We ran ωB97M-V/SMD//B3LYP-D4 on the aqueous cleavage of the Si-Si bond of SiH2-SiH2 in the ring SiH2(SiH2)4 (a cluster model of amorphous silicon) by F⁻ (3 further explicit waters, etchant at 1 mol/L, associative path) (remark: this method missed its lab check; the change with temperature is unreliable) and found that its Gibbs free energy barrier at 80 °C (largest rise from the reactants or any preceding minimum) is 91.9 kJ/mol and its log10 of the pseudo-first-order Eyring rate constant per bond in s⁻¹ at 80 °C and 1 mol/L etchant is -0.7.
We ran ωB97M-V/SMD//B3LYP-D4 on the aqueous cleavage of the Si-C bond of Si(CH2SiH3)2F-CH2SiH3 (a cluster model of SiC or SiCO) by water (3 further explicit waters, in pure water, associative path) (remark: this method missed its lab check; the change with temperature is unreliable) and found that its Gibbs free energy barrier at 80 °C (largest rise from the reactants or any preceding minimum) is 191.0 kJ/mol, its base-10 logarithm of the per-bond Eyring rate (s⁻¹) in neat water at 80 °C is -15.4, its Gibbs free energy barrier at 160 °C (largest rise from the reactants or any preceding minimum) is 204.9 kJ/mol and its base-10 logarithm of the per-bond Eyring rate (s⁻¹) in neat water at 160 °C is -11.8.
When the Ge–Ge bond-breaking reaction between OH⁻ and Ge(GeH3)(SiH3)(OH)-GeH3, a cluster model for SiGe, in water (3 further explicit waters, etchant at 1 mol/L, associative path) is calculated with ωB97M-V/SMD//B3LYP-D4 (remark: this method missed its lab check; the change with temperature is unreliable; ωB97M-V's barriers for Ge and SiGe are far above those from measured etch rates), the Gibbs free energy barrier at 80 °C (largest rise from the reactants or any preceding minimum) is 93.5 kJ/mol and the log10 of the pseudo-first-order Eyring rate constant per bond in s⁻¹ at 80 °C and 1 mol/L etchant is -1.0.
We ran ωB97M-V/SMD//B3LYP-D4 on the aqueous cleavage of the B-F bond of [BF3-F]⁻ by acid hydrolysis with H3O⁺ (3 further explicit waters, etchant at 1 mol/L, direct path with no adduct) (remark: this method missed its lab check; the change with temperature is unreliable) and found that its Gibbs free energy barrier at 80 °C (largest rise from the reactants or any preceding minimum) is 127.2 kJ/mol, its log10 of the pseudo-first-order Eyring rate constant per bond in s⁻¹ at 80 °C and 1 mol/L etchant is -5.9, its Gibbs free energy barrier at 160 °C (largest rise from the reactants or any preceding minimum) is 138.4 kJ/mol and its log10 of the pseudo-first-order Eyring rate constant per bond in s⁻¹ at 160 °C and 1 mol/L etchant is -3.7.